Computed values

When the (110) facet of MnPtCuAl (F-43m) (6.4 Å thick layer) is calculated with PBEsol, the net spin moment is 1.02 μB per atom.

We ran r2SCAN+D3(BJ) on Pt8Ag3PdGe4 (Cm) and found that its density of states within about 0.4 eV of the Fermi energy is 0.341 states/eV per atom and its Pt2PdGe–Pt2AgGe mixing energy (C2/m endmembers as reference) is 2.809 meV/atom.

When a neutral Pt vacancy in RuPtNiAl3 (P4mm) (24-atom cell) is calculated with r²SCAN, the average outward breathing displacement of the defect's nearest neighbours is -0.035 angstrom and the maximum atomic displacement in the host lattice is 0.091 angstrom.

We ran r2SCAN+SOC on TaNbPd (P4/nmm) and found that its V/N is 16.9 A^3/atom.

We ran r2SCAN+D3(BJ) on an atomically thin sheet of In2Te3 (C2/m) (1L) and found that its valence band maximum below the vacuum level is 5.07 eV.

We ran PBEsol on Co substituting for Fe (3-fold site) in Fe2SnBiO6 (R3) (1 in 8) (remark: not the ground state) and found that its substitutional energy is 0.64 eV.

When a substitutional Ga impurity at the Fe site (Ga_{Fe}) (site 1 of 2) in Fe3O4 (Amm2) (on 1 of 18 sublattice sites) is calculated with r2SCAN+rVV10 (remark: doubtful: it includes the strain energy of another functional's geometry), the substitutional energy is -0.56 eV.

We ran PET-MAD-S 1.6+D3(BJ) (machine-learned potential) on Hg2Zn3S4Se (Cm) and found that its formation energy from the elements is -0.70 eV/atom.